We ran PBEsol on the (11-20) surface of ReRu in R-3m (8.1 Å film) and found that its surface energy γ is 3.3 J m-2.

When the (1 0 1) surface of PtS in P4_2/mmc (d_slab = 12.1 Å) is calculated with PBEsol, the surface energy γ is 0.9 J m-2.

We ran WC on the (001) surface of WMo2Si6 in C222 (13.2 Å film) (remark: doubtful: it includes the strain energy of another functional's geometry) and found that its surface energy γ is 2.2 J m-2.

We ran SevenNet-0 (machine-learned potential) on the (0 0 1) surface of Ni3Ga4 in C2/m (d_slab = 9.1 Å) and found that its surface energy γ is 1.1 J m-2.

Measurements on TiO2 (rutile, P42/mnm) find a mean surface energy of 2.2 J/m² (anhydrous surface). When the (1 0 0) surface of TiO2(B) (d_slab = 5.8 Å) is calculated with SevenNet-l3i5 (machine-learned potential), the surface energy γ is 0.4 J m-2.

We ran PBEsol on the (100) surface of RuFe2 in Fmmm (4.3 Å film) (remark: doubtful: it includes the strain energy of another functional's geometry) and found that its surface energy γ is 3.2 J m-2.

When the (1 1 0) surface of TiWRuCu in P4mm (d_slab = 6.6 Å) is calculated with PBEsol, the surface energy γ is 2.5 J m-2.

We ran PBEsol on the (11-20) surface of ordered Cd0.5Zn0.5S in P3m1 (d_slab = 5.9 Å) and found that its surface energy γ is 0.4 J m-2.

When the (0 0 1) surface of LiAg2 in P2/m (d_slab = 13.5 Å) is calculated with LDA, the surface energy γ is 1.0 J m-2.

When the (0 1 0) surface of TiSi in Cmmm (d_slab = 10.3 Å) is calculated with PBE (remark: doubtful: it includes the strain energy of another functional's geometry), the surface energy γ is 1.1 J m-2.

We ran PET-OMAD-S (machine-learned potential) on the (11-20) surface of ordered HgSe0.4Te0.6 in R3m (d_slab = 9.0 Å) and found that its surface energy γ is 0.1 J m-2.

When the (1 1 0) surface of MnFeNi2 in Pmmm (d_slab = 8.3 Å) is calculated with PBE, the surface energy γ is 1.8 J m-2.

When the (1 1 0) surface of rock-salt NaH (d_slab = 11.9 Å) is calculated with r2SCAN+D3(BJ) (remark: doubtful: it includes the strain energy of another functional's geometry), the surface energy γ is 0.6 J m-2.

We ran LDA on the (1 0 0) surface of NbAs2 in C2/m (d_slab = 4.1 Å) (remark: doubtful: it includes the strain energy of another functional's geometry) and found that its surface energy γ is 1.4 J m-2.

We ran PBE on the (1 0 0) surface of ordered Al0.5Ga0.5As in P-4m2 (d_slab = 18.3 Å) and found that its surface energy γ is 0.6 J m-2.

We ran LDA on the (11-20) surface of Ge2SiC in R3m (d_slab = 7.1 Å) and found that its surface energy γ is 1.1 J m-2.

Experimentally, Cu (fcc, Fm-3m) has a mean surface energy of 1.7 J/m². We ran r²SCAN on the (3 1 1) surface of Cu in Fm-3m (d_slab = 10.8 Å) (remark: doubtful: it includes the strain energy of another functional's geometry) and found that its surface energy γ is 1.8 J m-2.

When the (11-20) surface of HfZr in P-6m2 (9.7 Å film) is calculated with SevenNet-0 (machine-learned potential), the surface energy γ is 1.6 J m-2.

When the (0 0 1) surface of AlTaO4 in P2/c (d_slab = 4.9 Å) is calculated with LDA (remark: doubtful: it includes the strain energy of another functional's geometry), the surface energy γ is 1.7 J m-2.

When the (11-20) surface of WC-type WN (d_slab = 7.2 Å) is calculated with PBE, the surface energy γ is 1.8 J m-2.

As measured, Ti (phase not stated) has a mean surface energy of 1.7 J/m² (high temperature, printed temperature unit doubtful). We ran CHGNet 0.3.0 (machine-learned potential) on the (0 0 1) surface of fcc Ti (d_slab = 8.2 Å) and found that its surface energy γ is 0.8 J m-2.

When the (111) surface of L12 PdAu3 in Pm-3m (9.3 Å film) is calculated with PBEsol, the surface energy γ is 1.2 J m-2.

When the (010) surface of Sr2Ge in Pnma (5.1 Å film) is calculated with CHGNet 0.3.0 (machine-learned potential), the surface energy γ is 0.2 J m-2.

We ran PBEsol on the (001) surface of NaZnF3 in Pnma (10.8 Å film) and found that its surface energy γ is 0.5 J m-2.

When the (010) surface of Rb2Pd3Se4 in Fddd (8.3 Å film) is calculated with PBE (remark: doubtful: it includes the strain energy of another functional's geometry), the surface energy γ is 0.7 J m-2.

When ZrC (Fm-3m) is measured, the mean surface energy is 0.9 J/m². When the (0 0 1) surface of rock-salt ZrC in Fm-3m (d_slab = 14.0 Å) is calculated with r²SCAN, the surface energy γ is 1.7 J m-2.

When the (110) surface of HfZrO4 in I41/a (5.4 Å film) is calculated with SevenNet-l3i5+D3(BJ) (machine-learned potential), the surface energy γ is 1.9 J m-2.

We ran SevenNet-l3i5 (machine-learned potential) on the (100) surface of CaCo2P2 in I4/mmm (3.8 Å film) and found that its surface energy γ is 1.3 J m-2.

When the (10-11) surface of Te-I (d_slab = 12.6 Å) is calculated with PBEsol (remark: doubtful: the cells may differ in a second way, such as a distortion that only some of them made, so their differences needn't come from the stated change), the surface energy γ is 0.3 J m-2.

We ran MACE-MPA-0 (machine-learned potential) on the (1 0 0) surface of Ti2NiSn in Ama2 (d_slab = 9.1 Å) and found that its surface energy γ is 1.3 J m-2.

We ran PET-OMAD-S (machine-learned potential) on the (0001) surface of beta-Sn3N4 in P6_3/m (d_slab = 6.9 Å) and found that its surface energy γ is 1.3 J m-2.

We ran LDA on the (010) surface of Hf2TiCN2 in Imm2 (6.8 Å film) (remark: doubtful: it includes the strain energy of another functional's geometry) and found that its surface energy γ is 2.0 J m-2.